{"formula": "4H-SnS2", "case": "-1.2% uniaxial strain along [11-20]", "xc": "TASK", "computed smallest direct gap [eV]": 2.399, "measured": "unstrained SnS2 (CdI2 type, P-3m1): smallest direct gap 2.88 eV (single crystal, forbidden direct transitions, optical absorption)"}
{"formula": "InGaPSb", "sg": "Pmm2", "case": "on the lattice of InGaAsSb", "xc": "HSE06", "computed smallest direct gap [eV]": 0.278}
{"formula": "Ga4AlP5", "sg": "R3m", "xc": "PBEsol", "computed smallest direct gap [eV]": 1.731}
{"formula": "Al4 P1 Sb3", "sg": "#160", "xc": "PBEsol", "computed smallest direct gap [eV]": 0.288}
{"formula": "Hg2 Mg1 Te6 Zn3", "sg": "#156", "case": "-3.6% uniaxial strain along [0001]", "xc": "HSE06", "computed smallest direct gap [eV]": 1.248, "energy relative to the unstrained cell [meV/atom]": 9.092, "uniaxial stress, positive in tension [GPa]": -2.504}
{"formula": "InSi2HS", "sg": "P3m1", "xc": "HSE06", "computed smallest direct gap [eV]": 2.576}
{"formula": "S2 Zr1", "sg": "#186", "case": "-4.5% biaxial strain in the (0001) plane", "xc": "r2SCAN+D3(BJ)", "computed smallest direct gap [eV]": 1.751}
{"formula": "Al2 As2 Ga1 Sb1", "sg": "#119", "case": "at 3 GPa", "xc": "HSE06", "computed smallest direct gap [eV]": 1.938}